Simulation summary

## Zn2SSe (P-4m2), +2.4% biaxial strain in the (001) plane, other dimensions held
r2SCAN results
lowest optical phonon at the zone centre (negative if imaginary): 66.65 cm⁻¹
mean electronic relative permittivity: 5.955
long-wavelength refractive index (mean over directions): 2.440
birefringence (extraordinary less ordinary index): -0.024

## BaMn₂Bi₂ (No. 164)
WC results
remark: not the ground state
net magnetic moment: 1.89 μB/atom

## carbon diselenide (CSe₂) (No. 64), pressure: 6 GPa
HSE06+D3 results
volume: 21.1 Å³/atom

## V₆WO₁₂ (No. 148), in the In₆WO₁₂ lattice
PBEsol results
net magnetic moment: 0.63 μB/atom

## ordered In₀.₂Al₀.₈P₀.₂As₀.₈ (No. 160), +1.5% uniaxial deformation along [0001]
SevenNet-l3i5 (machine-learned potential) results
energy relative to the unstrained cell: 1.651 meV/atom
uniaxial stress, positive in tension: 1.457 GPa

## TaNbVN3 (Amm2)
vdW-DF3-opt1 results
remark: doubtful: it includes the strain energy of another functional's geometry
formation energy: -1.39 eV/atom

## HfNi₂Si₂ (No. 139)
PBEsol+DMFT results
largest lasting moment of a d shell in the paramagnet: 0.038 μB
largest instantaneous moment of a d shell: 0.963 μB
mass enhancement of the quasiparticles: 1.133

## SnSi3 (Cm), +3% biaxial strain in the (001) plane, other dimensions held
GFN1-xTB (tight binding) results
energy relative to the unstrained cell: 22.30 meV/atom
mean in-plane stress, positive in tension: 4.574 GPa

## zinc titanium nitride (ZnTiN₂) (No. 122), biaxially strained by +1.5% in the (001) plane
PBEsol results
volume: 11.9 Å³/atom

## Sc₃AlO₆ (No. 148)
r2SCAN results
formation energy: -3.73 eV/atom

## ScAuO₂ (No. 166), biaxially strained by +1% in the (0001) plane
r2SCAN results
volume: 14.1 Å³/atom

## ordered PtSi₀.₇₅Ge₀.₂₅ (No. 6), -1% uniaxial deformation along [001]
PBEsol results
computed band gap: 0.00 eV

## BeZnSeTe (No. 25), +1.5% uniaxial deformation along [001]
PET-OMat-S+D3(BJ) (machine-learned potential) results
energy relative to the unstrained cell: 0.938 meV/atom
uniaxial stress, positive in tension: 0.926 GPa

## TlLiCd₃O₄ (No. 8)
TASK results
mean electron effective mass: 0.59 m_e

## HfAlC₂ (No. 123), +1.2% uniaxial deformation along [001]
HSE06 results
computed band gap: 0.00 eV

## Lu₅InWO₁₂ (No. 1)
r2SCAN results
volume: 12.7 Å³/atom